When a neutral interstitial hydrogen atom in ScCu8Sn3 (#156) (36-atom cell, from the pure elements) is calculated with HSE06 (remark: doubtful: it includes the strain energy of another functional's geometry), the formation energy E_f is 0.07 eV. We ran r2SCAN on a neutral Ge interstitial in Ir3PtGe4 (Pm) (32-atom cell) and found that its largest displacement of a host atom is 0.425 angstrom. We ran PBEsol on Rh substituting for Sn in ilmenite CdSnO3 (R-3) (1 in 8) and found that its energy of substitution is 3.42 eV. We ran HSEsol on a 2D form of Bi2STeI2 and found that its theoretical maximum gap around the Fermi energy is 1.964 eV and its theoretical energy gap between occupied and unoccupied states is 1.964 eV. We ran HSE06 on neutral cobalt on the nickel site in Y2CoNiB2N2 (#115) (32-atom cell, from the pure elements) (remark: doubtful: it includes the strain energy of another functional's geometry) and found that its formation energy E_f is 0.33 eV. When the (010) surface of La2YScO6 (#14) (8.9 Å film) is calculated with HSE06, the theoretical E_g^dir is 4.560 eV. When the (110) surface of PbSn2SSe2 (#139) (5.9 Å film) is calculated with LDA, the electron affinity χ is 3.48 eV. We ran OFR2 on Hf2ZrFe6Al3 (#71) (remark: doubtful: it includes the strain energy of another functional's geometry) and found that its ΔH_f is -0.33 eV/atom. When the (0001) surface of RhNi3 (P63/mmc) (4.1 Å film) is calculated with PBEsol+SOC, the density of states within about 0.2 eV of the Fermi energy is 1.614 states/eV per atom, the largest local magnetic moment (spin contribution) is 0.908 μB and the maximum absolute site-resolved orbital moment m_orb is 0.059 μB. We ran HISS on Mo2Al (P-3m1) and found that its density of states within about 0.4 eV of the Fermi energy is 0.369 states/eV per atom. When Pu2Ni2In (#127) is calculated with HSE06 (remark: not the ground state), the density of states within about 0.2 eV of the Fermi energy is 0.491 states/eV per atom, the spin polarization near the Fermi level is 18.74 % and the largest local magnetic moment (spin contribution) is 4.704 μB. When Ba3Mg2Zn (P4/mmm) is calculated with r2SCAN, the a-axis length is 4.204 angstrom and the c is 13.23 angstrom. When Mn2SnS6 (C2/m) is calculated with LDA, the largest local magnetic moment (spin contribution) is 2.806 μB. We ran HSE06 on a neutral Se vacancy (next to 4 Zn) in Cd2Zn3S3Se2 (Imm2) (30-atom cell, from the pure elements) (remark: doubtful: it includes the strain energy of another functional's geometry) and found that its formation energy E_f is 3.56 eV. We ran PBEsol on an arsenic dopant on a selenium site (next to 3 Cd and 1 Mg) in MgCd5S2Se4 (#146) (1 in 8) (remark: doubtful: the moment doesn't fit the electron count, so bands are partly filled on this k-mesh) and found that its net spin magnetisation per cell is 0.550 μB and its largest local magnetic moment (spin contribution) is 0.166 μB. When a neutral gallium vacancy defect in a sheet of GaBNP (32-atom cell) is calculated with r2SCAN (remark: doubtful), the E_vac − E_F is 5.55 eV.